1. SnAu2BeS4 (I-4): PBEsol formation energy per atom -0.32 eV atom⁻¹
2. V2NSb (P63/mmc), on the lattice of V2NAs: HISS+SOC (remark: doubtful: it relaxed to a cell whose proportions differ from the given one's by over 8%) calculated bandgap energy 0.00 eV
3. Pb2K2O3 (I2_13): r2SCAN ε(0) 9.7
4. Pt4Cu (Fmmm): MACE-MPA-0 (machine-learned potential) V/N 15.0 Å³/atom
5. HfK2H6 (P-62m), +1.5% biaxial strain parallel to (0001): r2SCAN ε_zz (z normal to the (0001) plane) -0.257 %
6. GaIn5P5As (P3m1): revM06 calculated bandgap energy 2.37 eV
7. Mo3ZrGe2 (I4mm), at the lattice parameters of ZrTi3Ge2: HSE06 calculated bandgap energy 0.00 eV
8. Ir2SrO6 (P-31m): PBEsol formation energy per atom -1.33 eV atom⁻¹
9. Au3Nb (P4/mmm): PET-OMat-S (machine-learned potential) (remark: without LO-TO splitting) maximum zone-center phonon frequency (no LO-TO splitting) 194 cm^-1
10. Li2PdIn (F-43m): PET-OMAD-S (machine-learned potential) bulk modulus 65 GPa
11. Pd3Ge (I4/mcm): MS1 formation energy per atom -0.50 eV atom⁻¹
12. ordered ZnSnAs0.5Sb1.5 (C2): r2SCAN a 13.88 angstrom, lattice constant b 6.206 angstrom, length of lattice vector c 6.198 angstrom, theoretical density 5.613 g/cm^3, nearest-neighbor distance averaged over all atoms 2.584 angstrom, β angle of the conventional unit cell 116.4 deg
13. LuSc2InN4 (P4/mmm): PBEsol (remark: without LO-TO splitting) maximum zone-center phonon frequency (no LO-TO splitting) 518 cm^-1
14. ordered Ga0.5Al0.5As0.75Sb0.25 (Cmm2), ε_[010] = +3%, uniaxial: HSE06 calculated bandgap energy 0.97 eV
15. 2H-carborundum, +1.5% [1-100]/[0001] shear strain: HSE06 calculated E_g^dir 5.117 eV; vs observed: unstrained SiC (3C, F-43m): smallest direct gap 5.8 eV (X5v-X1c critical point transition, assigned with band calculation, reflectivity)
16. ordered TlCd0.5Zn0.5F3 (P4/mmm), -1.2% biaxial strain parallel to (001): HSE06 calculated E_g^dir 5.273 eV, E(ε) − E(0) 2.134 meV atom⁻¹, avg. in-plane stress (+ = tension) -1.544 GPa
17. BeKSb (P6_3/mmc): revPBE0 calculated bandgap energy 2.07 eV
18. ZrGa2ZnN4 (I-4): r2SCAN+D3(BJ) calculated bandgap energy 2.91 eV
19. Nb2S (P4/nmm), +2% uniaxial strain along [110]: LDA density of states within about 0.2 eV of the Fermi energy 0.656 states/eV per atom, E(ε) − E(0) 5.176 meV atom⁻¹, applied uniaxial stress (σ > 0 for tension) 5.078 GPa
20. NaScSe2 (R3m): r2SCAN formation energy per atom -1.75 eV atom⁻¹
21. In2Au2Sb (P-3m1), ε_[11-20] = -3%, uniaxial: r2SCAN wavenumber of the lowest-lying optical phonon at the Brillouin zone centre (negative if imaginary) 47.36 cm^-1
22. Ga4In3P6As (R3m), +1.5% biaxial strain parallel to (0001): r2SCAN (remark: without LO-TO splitting) maximum zone-center phonon frequency (no LO-TO splitting) 375 cm^-1
23. CaNi4O8 (R-3m), +0.5% biaxial strain in the (0001) plane: PBEsol (remark: without LO-TO splitting) maximum zone-center phonon frequency (no LO-TO splitting) 605 cm^-1
24. LaFI2 (P6_3/mmc): OFR2 calculated bandgap energy 2.79 eV